crystal  symmetry  system  method  remark  result
alpha-Al2O3  R-3c  Zr on Al's site, charge -1, spin 1, about C3 symmetry, nucleus: O with 4 Al at 1.84 to 2.00 Å, 3.2 Å from the atom with the most spin, mean of 3 alike  PBEsol on HSE06 geometries  -  isotropic part of the ¹⁷O hyperfine tensor -8.28 MHz; axial component of the ¹⁷O hyperfine tensor, (A∥ − A_iso)/2 -0.73 MHz; quadrupolar coupling constant χ of oxygen-17 2.07 MHz; spin-up minus spin-down electron count in the atom's Voronoi cell 0.024 electrons
intermediate in the gas-phase ligand-exchange reaction CuCl + Al(C2H5)3 → Cu(C2H5) + Al(C2H5)2Cl  -  total spin 0, having both the existing and the new bonds  ωB97X-D3(BJ)  -  Al-Cl internuclear distance for the bond formed in going from reactants to products 2.39 Å; Mayer bond order of the Al–Cl bond formed in the reaction 0.51
dissociative electron attachment to gas-phase InHCl2 yielding H⁻ and InCl2  -  -  r2SCAN-D4//ωB97X-D3(BJ)  not checked against measurements  thermochemical threshold at 0 K 2.05 eV
amorphous In-Ga-Zn oxide (In:Ga:Zn = 2:1:1)  -  O atom (bonded to 1 In and 2 Ga; 3.76 Å from the defect) at an O vacancy holding two H (charge +2; as one H on metal and a hydroxyl; the missing O was bonded to 4 In; nearest metals In at 2.0 Å, In at 2.3 Å, In at 2.4 Å, In at 2.7 Å and In at 3.6 Å)  LAK on r2SCAN geometries  such values missed their lab check; a learned potential made the glass  C_Q(¹⁷O) 3.72 MHz